compound	symmetry	system	functional	remark	result	experiment
Ga2NAs	R3m	(11-20) surface, 3.6 Å film	PBEsol+D3	-	ionization potential 5.4 eV	-
beta-NiS	-	neutral Ni<sub>S</sub>, 30-atom cell, Ni-rich	SevenNet-l3i5 (machine-learned potential)	-	ΔE<sub>f</sub> 0.7 eV	-
MgO	-	Au<sub>Mg</sub>, 3.7% Au	PBEsol	-	cell spin magnetic moment 1 μ_B; maximum site-projected spin moment 0.486 μ_B	-
trigonal In2GaAlN4	P3m1, no. 156	-	HSE06@PBE	-	calculated E<sub>g</sub> (direct) 1.366 eV	-
CdO<sub>3</sub>Sn	C2/m	-	PBEsol	-	electron effective mass 0.20 m_0	-
GeS<sub>2</sub>Se<sub>4</sub>Sn<sub>2</sub>	Cm	2D sheet, 1 layer	PET-MAD-S 1.6+D3(BJ) (machine-learned potential)	-	formation energy per atom -0.3 eV per atom	-
Al<sub>3</sub>As<sub>3</sub>Ga<sub>2</sub>InP<sub>3</sub>	P1	-	PET-OMAD-S (machine-learned potential)	-	formation energy per atom -0.4 eV per atom	-
In2Ga4SeS5	Cm	sheet, 1 layer	PBE+D3(BJ)	doubtful	ionization potential 6.1 eV	-
wurtzite InSb (11-20)	P6<sub>3</sub>mc	9.4 Å film	r2SCAN	-	ionization potential 5.0 eV	InSb (F-43m): ionisation energy 4.9 eV
HfZr4N5	I4/m	(001) surface, 9.1 Å film	PET-OMat-S (machine-learned potential)	-	γ<sub>surf</sub> 1.2 J m-2	-
SnS2	Fdd2	-	PBE	-	length of lattice vector a 8.631 Å; b-axis lattice constant 8.633 Å; c-axis lattice parameter 9.859 Å; D<sub>calc</sub> 3.306 g/cm3; nearest-neighbor distance averaged over all atoms 2.431 Å; average distance from Sn to its 4 nearest neighbors 2.431 Å	SnS2 (α): density 4.5 g/cm³
CdMgSSe	Pmm2	neutral V<sub>Cd</sub>, 32-atom cell, from the pure elements	PET-OMAD-S (machine-learned potential)	-	ΔE<sub>f</sub> 3.6 eV	-